Within SCAN, ordered SnHfS3.5Se0.5 (No. 156) is found to have a reciprocal of the direction-averaged inverse hole effective mass of 0.575 mₑ.
Within r²SCAN+D3(BJ), ordered In0.5Ga0.5S0.125Se0.875 (No. 6) is found to have a reciprocal of the direction-averaged inverse hole effective mass of 0.274 mₑ.
Within optB86b-vdW, Zr3SiO8 (No. 10) (on the lattice of Sn3SiO8) is found to have a reciprocal of the direction-averaged inverse hole effective mass of 2.353 mₑ.
Within DFT-PBEsol, ordered YIn0.5Ga0.5O3 (No. 187) (-0.5% biaxial strain in the (10-10) plane) is found to have a reciprocal of the direction-averaged inverse hole effective mass of 1.134 mₑ, a strain energy per atom of 0.548 meV per atom and an average in-plane stress (tensile positive) of -1.153 GPa.
ordered AlTa0.5Nb0.5O4 (No. 82) was studied in LAK (remark: doubtful), where its reciprocal of the direction-averaged inverse hole effective mass equals 1.071 mₑ.
Within r²SCAN+D3(BJ), ordered In0.75Ga0.25Te (No. 156) (-2% biaxial strain in the (0001) plane) is found to have a reciprocal of the direction-averaged inverse hole effective mass of 0.240 mₑ, a strain energy per atom of 6.663 meV per atom and an average in-plane stress (tensile positive) of -1.553 GPa.
Within PBE+D3(BJ), W2SSe3 (P3m1) is found to have a reciprocal of the direction-averaged inverse hole effective mass of 0.783 mₑ.
cubic K2PtBr6 (Fm-3m) (+3.6% shear strain between [110] and [001]) was studied in DFT-r2SCAN, where its reciprocal of the direction-averaged inverse hole effective mass equals 1.111 mₑ, its strain energy per atom equals 1.243 meV per atom and its shearing stress (τ) equals 0.358 GPa.
Within LAK, GaAlN2 (P3m1) (on the lattice of InAlN2) is found to have a reciprocal of the direction-averaged inverse hole effective mass of 0.588 mₑ.
Hf8O13 (R-3) (+1.6% biaxial strain in the (10-10) plane, other dimensions held) was studied in DFT-PBEsol (remark: doubtful), where its reciprocal of the direction-averaged inverse hole effective mass equals 0.835 mₑ.
Within MS2, cubic TiBaO3 (No. 221) (remark: doubtful) is found to have a reciprocal of the direction-averaged inverse hole effective mass of 1.163 mₑ.
GeSi2C3 (No. 186) (-2.4% biaxial strain in the (11-20) plane) was studied in GFN1-xTB (tight binding), where its reciprocal of the direction-averaged inverse hole effective mass equals 1.601 mₑ, its strain energy per atom equals 18.10 meV per atom and its average in-plane stress (tensile positive) equals -10.64 GPa.
Within rSCAN, ordered Ga1.5Al0.5O3 (No. 8) (+4.5% shear strain between [100] and [010]) is found to have a reciprocal of the direction-averaged inverse hole effective mass of 3.382 mₑ.
ordered Hf0.75Zr0.25O2 (No. 111) (+1% uniaxial strain along [001], other dimensions held) was studied in DFT-PBE (remark: doubtful), where its reciprocal of the direction-averaged inverse hole effective mass equals 1.299 mₑ.
rhombohedral NbLiO3 (No. 161) was studied in DFT-PBEsol, where its reciprocal of the direction-averaged inverse hole effective mass equals 1.858 mₑ.
α-SnSe (Pnma) (+2.25% uniaxial strain along [010]) was studied in DFT (LDA) (remark: doubtful), where its reciprocal of the direction-averaged inverse hole effective mass equals 0.201 mₑ. Experiment gives unstrained SnSe (orthorhombic, Pnma) a hole mass of 0.15 m_e (density-of-states).
ordered Sc0.75In0.25N (No. 12) (+0.75% uniaxial strain along [001]) was studied in DFT-PBE, where its reciprocal of the direction-averaged inverse hole effective mass equals 0.504 mₑ, its strain energy per atom equals 0.697 meV per atom and its longitudinal stress in uniaxial tension (+) or compression (−) equals 2.510 GPa.
ScGe2SbS5 (No. 156) was studied in DFT (LDA), where its reciprocal of the direction-averaged inverse hole effective mass equals 0.495 mₑ.
Within r²SCAN+rVV10, ordered Sn0.5Ge0.5S0.5Se0.5 (No. 6) is found to have a reciprocal of the direction-averaged inverse hole effective mass of 0.466 mₑ.
ordered Rb0.5Li0.5TaO3 (No. 160) was studied in DFT-PBE, where its reciprocal of the direction-averaged inverse hole effective mass equals 1.545 mₑ.
Within DFT-PBEsol, Nb2TaK3O9 (No. 8) (+2% biaxial strain in the (001) plane) (remark: doubtful) is found to have a reciprocal of the direction-averaged inverse hole effective mass of 1.624 mₑ.
Within vdW-DF-C09, NbScP2I2 (No. 6) is found to have a reciprocal of the direction-averaged inverse hole effective mass of 0.552 mₑ.
Within GFN1-xTB (tight binding), hexagonal BN (at 0.5 GPa) (remark: doubtful) is found to have a reciprocal of the direction-averaged inverse hole effective mass of 1.225 mₑ.
Within TPSS, InSbS3 (R3m) is found to have a reciprocal of the direction-averaged inverse hole effective mass of 0.678 mₑ.
Within PBE+D3(BJ), Ca2Mg2OF6 (Pmmn) (+1% biaxial strain in the (001) plane) (remark: doubtful) is found to have a reciprocal of the direction-averaged inverse hole effective mass of 9.181 mₑ.
Within DFT-PBE, NbLi7O6 (No. 146) is found to have a reciprocal of the direction-averaged inverse hole effective mass of 1.237 mₑ.
Within DFT-PBEsol, BScN2 (No. 115) is found to have a reciprocal of the direction-averaged inverse hole effective mass of 1.287 mₑ.
AlSc2YN4 (No. 6) (on the lattice of YGa2AlN4) was studied in DFT-PBE, where its reciprocal of the direction-averaged inverse hole effective mass equals 1.614 mₑ.
Within PBE+D4, Cu2AlGaO4 (P-31m) (remark: doubtful) is found to have a reciprocal of the direction-averaged inverse hole effective mass of 6.249 mₑ.
Within DFT (LDA), ordered AlAs0.125P0.125Sb0.75 (No. 38) (+5.4% shear strain between [001] and [100]) (remark: doubtful) is found to have a reciprocal of the direction-averaged inverse hole effective mass of 0.186 mₑ.
Within DFT (LDA), ordered In0.5Al0.5N (No. 156) (+3% uniaxial strain along [0001]) is found to have a reciprocal of the direction-averaged inverse hole effective mass of 0.331 mₑ.
Within PBEsol+U, Ba3HfZr2O9 (Cmmm) (remark: doubtful) is found to have a reciprocal of the direction-averaged inverse hole effective mass of 1.186 mₑ.